Simulation summary

diamond-cubic Ge [Fd-3m], Si on Ge's site next to interstitial H, at the measured lattice, charge 0, spin 1/2, about C3v symmetry, nucleus: Ge with 4 Ge at 2.43 to 2.45 Å, 3.71 Å from the atom with the most spin, mean of 3 alike by hybrid DFT (HSE06) (remark: this charge is never the stable one; probably depends on the cell's size; the isotropic part lacks core polarization) -> germanium-73 hyperfine tensor eigenvalue closest to zero -14.5 MHz, ⁷³Ge principal hyperfine coupling constant of intermediate magnitude -15.3 MHz, ⁷³Ge A-tensor eigenvalue of largest magnitude -16.0 MHz
the reaction Rh(CH2CHCH2)(CO)2* → Rh(CH2CHCH)(CO)2* + H* on Si-terminated MnP-type RhSi(011) (axes b < a < c) precovered with 20.2 Rh per nm², 1.58 nm² cell by RPBE//rev-vdW-DF2 (remark: an adsorbed state may be short-lived; it may split as it lands; the barrier may be too high, as the path starts above the reactants' lowest state) -> barrier height from the adsorbed reactant to the transition state 0.83 eV
aqueous oxidation of the Si-H bond of Si(OH)-H on an edge of a ten-atom cage cut from silicon and capped with H, as on a (100) face (a cluster model of silicon) by H2O2 with F⁻, 3 further explicit waters, etchant at 1 mol/L, its parts already together, multistep oxidation by r2SCAN-D4/SMD//B3LYP-D4 (remark: this method missed its lab check) -> complexation free energy at 25 °C (reactant complex minus separated reactants) 6.5 kJ mol⁻¹, activation free energy ΔG‡ from the isolated reactants to TS1 at 25 °C (H transfer with formation of the Si-O bond) 42.8 kJ mol⁻¹, ΔG of the adduct intermediate with respect to the separate reactants at 25 °C 46.1 kJ mol⁻¹, Gibbs energy at 25 °C of the second activated complex (formation of H–O, scission of Si–H and O–O, transfer of hydrogen) taking the separated reactants as zero 45.4 kJ mol⁻¹, free energy of the product complex with respect to the isolated reactants at 25 °C -436.2 kJ mol⁻¹
hydroxylated α-Al2O3(0001) with a bridging OH density of 15.3 nm⁻², band of the Al-O stretch of OH bonded to two Al (mixed with the bend of OH bonded to two Al; 3 modes per cell) at the reacting site after the step O-H* + MoCl5 → O-MoCl4* + HCl, 1.4 nm² cell by rev-vdW-DF2 (remark: not checked against measurements; the product may have lower forms; less sure, as it couples to atoms that were held) -> infrared intensity I_⊥ (per cell, field perpendicular to the surface plane) 23 km/mol
otherwise H-covered Ge(001) with a (2×1) reconstruction, reaction AsH3(g) → AsH2* + H* (dissociative adsorption; AsH2 goes to the Ge atom and H to the Sn atom) at the two atoms of one dimer (bare Ge and bare Sn), 2.56 nm² cell by transition-state theory on RPBE//r2SCAN+rVV10 (remark: r2SCAN+rVV10 missed its lab check on barriers; a lower path may exist) -> log10(rate/s⁻¹) per free site from the gas at 1 Torr, 300 °C -3.2, log10(rate/s⁻¹) per free site from the gas at 1 Torr, 400 °C -2.4, log10(rate/s⁻¹) per free site from the gas at 1 Torr, 500 °C -1.8, log10 of the rate coefficient in s⁻¹ for crossing the barrier out of the adsorbed state at 300 °C 5.9
α-cristobalite SiO2(101) surface with 4.9 Si-CH3 groups per nm², etch step (*O)3Si(CH3) + HF(g) → (*O)2SiF(CH3) + *OH (HF breaking the Si-O back bond), 1.63 nm² cell by r2SCAN+rVV10 -> slab HOMO energy vs. vacuum before the reaction step -7.32 eV, E_LUMO − E_vac of the slab before reaction -0.64 eV, dipole change Δμ per cell along the outward surface normal (adsorbed-product state minus starting surface) -0.01 e Å
reaction cyclo[C(CHCH2)CHCHCHCH]* → cyclo[C(CHCH2)CCHCHCH]* + H* on Al-terminated NiAl(100) by rev-vdW-DF2 (remark: this method missed its lab check) -> barrier height from the adsorbed reactant to the transition state 2.04 eV
hydroxylated β-Ga2O3(010), with 5.8 terminal OH and 5.8 bridging OH per nm², C atom (in C5H7O2; bonded to O and 2 C; one of 2 alike) of reacted acetylacetone (enol) (split into C5H7O2 (on Ga) and H (on O)), coverage 0.73 per nm² by r2SCAN ΔSCF on r2SCAN+rVV10 geometries (remark: not checked against measurements; other products may be lower) -> core-electron binding-energy shift of C 1s relative to C bonded to O and 2 C in Hacac vapour, C–O 1.25 Å, C–C 1.43 to 1.50 Å -0.76 eV, initial-state part of the C 1s shift (relative to C bonded to O and 2 C in gaseous Hacac, C-O 1.25 Å, C-C 1.43 to 1.50 Å) 0.55 eV, final-state (screening) part of the C 1s shift (relative to C bonded to O and 2 C in gaseous Hacac, C-O 1.25 Å, C-C 1.43 to 1.50 Å) -1.31 eV
AlN (aluminum nitride), P(Al), net spin 0 μB at charge +2 and 1 μB at charge +1 by hybrid DFT (HSE06) (remark: one charge is never the lowest (negative U)) -> configuration-coordinate difference ΔQ between the q = +2 and q = +1 equilibrium geometries 1.93 amu^½ Å, maximum atomic displacement between charge states +2 and +1 0.24 Å
Si40O40N18C10H14 model of amorphous SiOCN with 11 at.% hydrogen, reaction Si-O + H2S → Si-SH + H-O of one molecule with one Si-O bond, at one 1.68 Å bond picked for a low product, with the attacked Si bonded to 2 O, 1 N and 1 C, and the leaving O to 2 Si at an angle of 153° to the bond by r2SCAN+rVV10 (remark: barely checked against measurements; the glass is a bond-switching model; probably about 0.2 eV too low, to judge by coupled cluster on molecules) -> ΔE‡ (relative to the separated gas molecule and glass) 1.44 eV, energy barrier relative to the most stable pre-reaction complex at the bond 2.07 eV
TaN [P-62m], interstitial I, I takes a site of N and pushes that atom out, under 1 bar of I2, if no compound forms by r2SCAN+rVV10 on rescaled r2SCAN geometries (remark: not checked against measurements; the small cell strains the interstitial, raising its energy) -> log₁₀ solubility of I (I/host atomic ratio) at 100 °C -176.7, log₁₀ solubility of I (I/host atomic ratio) at 400 °C -100.3, log₁₀ solubility of I (I/host atomic ratio) at 800 °C -64.8
loss of one H atom from adsorbed AlH(CH3)Cl to the surface, forming Al(CH3)Cl* and H*, on Al-terminated Ni2Al3(10-11) by harmonic transition-state theory on rev-vdW-DF2 (remark: this method missed its lab check on barriers) -> decadic logarithm of the forward rate coefficient in s⁻¹ at 200 °C 8.5, decadic logarithm of the forward rate coefficient in s⁻¹ at 300 °C 9.3, decadic logarithm of the forward rate coefficient in s⁻¹ at 400 °C 9.9, log10 of the reverse rate coefficient in s⁻¹ per surface site at 300 °C, for unit coverages of the reacting species 10.9, log10 of the probability of reaction per surface impingement from the gas at 300 °C 0.0